LAK ΔSCF on r²SCAN geometries run on a-InGaZnO4 (cooling rate 3 K/ps), metal with a share of the trapped electrons at interstitial H (charge -1; with two electrons trapped on metals) (remark: not checked against measurements; a learned potential made the glass; without the cell's charged background, about 0.2 eV higher per unit of positive charge; some sites may ionize in a larger cell; some sites aren't minima in HSE06; most sites include a lasting rearrangement of the glass; most sites are probably less stable than at charge +1) finished: core-level In 3d binding-energy shift (relative to its element's mean in the defect-free film, mean over 28 sites where that is In) = -0.47 eV, core-level In 3d binding-energy shift (relative to its element's mean in the defect-free film, lowest of 28 sites where that is In) = -1.26 eV, core-level In 3d binding-energy shift (relative to its element's mean in the defect-free film, highest of 28 sites where that is In) = -0.02 eV, core-level In 3d binding-energy shift (relative to its element's mean in the defect-free film, mean over the 6 sites where it's bonded to 3 O) = -0.49 eV, core-level In 3d binding-energy shift (relative to its element's mean in the defect-free film, mean over the 16 sites where it's bonded to 4 O) = -0.42 eV, core-level In 3d binding-energy shift (relative to its element's mean in the defect-free film, mean over the 6 sites where it's bonded to 5 O) = -0.59 eV
HSE06 ΔSCF on r²SCAN geometries run on amorphous phase of In-Ga-Zn-O with 2:1:1 cation stoichiometry, In atom (with a share of the trapped electrons; neighbours O at 2.13, 2.16, 2.17 and 2.39 Å; nearest metal Zn at 2.88 Å; 1.91 Å from the defect) at an O vacancy (charge 0; the missing O was bonded to 2 In and 2 Zn; nearest metals Zn at 1.6 Å, In at 1.9 Å, In at 2.2 Å, Zn at 2.4 Å and In at 3.5 Å) (remark: not checked against measurements; a learned potential made the glass) finished: core-level In 3d binding-energy shift (relative to its element's mean in the defect-free film) = 0.04 eV
HSE06 ΔSCF on r²SCAN geometries run on amorphous In2O3 (a-In2O3), In atom (with a share of the trapped electrons; neighbours O at 2.09, 2.14, 2.14 and 2.47 Å; nearest metal In at 3.04 Å; 4.18 Å from the defect) at interstitial H (charge -1; as a hydroxyl; nearest metals In at 2.3 Å, In at 2.6 Å, In at 2.7 Å, In at 2.8 Å and In at 3.0 Å) (remark: not checked against measurements; a learned potential made the glass; it may ionize in a larger cell; metals trap two of the electrons, and in HSE06 such forms are almost never as stable as charge +1; includes a lasting rearrangement of the glass; without the cell's charged background, about 0.2 eV higher per unit of positive charge) finished: core-level In 3d binding-energy shift (relative to its element's mean in the defect-free film) = -0.45 eV